First-principles data

## hexagonal lanthanum sesquioxide in P-3m1, #164, O interstitial complexed with a substitutional Hf impurity at the La site, charge 0, spin 1/2, about Cs symmetry, nucleus: La with 7 O at 2.33 to 2.92 Å, 5.27 Å from the atom with the most spin
DD-PBE0 on HSE06 geometries results
remark: this charge is never the stable one; the isotropic part lacks core polarization
isotropic part of the ¹³⁹La hyperfine tensor: -5.92 MHz
anisotropic HF constant b of ¹³⁹La (defined by A∥ = a + 2b): 0.52 MHz